monolayer of NbOI2-structured NbOFCl with its F above and its Cl below, lowest structure found in 1×2 supercell search, polar lattice, SG P1 by r2SCAN+rVV10 (remark: not checked against measurements; only roughly relaxed, and may have returned to the polar or another known form) => energy relative to the polar form -1 meV per 8-atom cell, magnitude of the electrostatic potential step across it 0.98 V, thickness between its outer atomic planes 3.51 Å
an NbOI2-type monolayer of NbOClBr (Cl above, Br below), in a form with no polar shift, on its own relaxed lattice by DFT (r2SCAN) (remark: not checked against measurements) => energy relative to the polar form 24.81 meV per 8-atom cell